| Formula | Symmetry | System | Method | Remark | Result |
|---|---|---|---|---|---|
| BaTiO3 | P4mm | tetragonal perovskite structure, in tension along [101], other stresses relaxed | r2SCAN | in r2SCAN the structure is unstable, or nearly so, even before it's strained | shortest Ti-O distance (among the unstrained crystal's neighbours, at the highest stress) 1.79 Å; longest Ti-O distance (among the unstrained crystal's neighbours, at the highest stress) 2.64 Å; shortest Ba-O distance (among the unstrained crystal's neighbours, at the highest stress) 2.76 Å; longest Ba-O distance (among the unstrained crystal's neighbours, at the highest stress) 3.07 Å |
| tetragonal titanium oxide (TiO$_{2}$) | I4$_{1}$/amd, tetragonal | anatase-type lattice, resolved shear along [100] on the (010) plane, with the other five stress components relaxed | r2SCAN | past the first instability in r2SCAN | shortest Ti-O distance (among the unstrained crystal's neighbours, at the highest stress) 1.85 Å; longest Ti-O distance (among the unstrained crystal's neighbours, at the highest stress) 2.14 Å |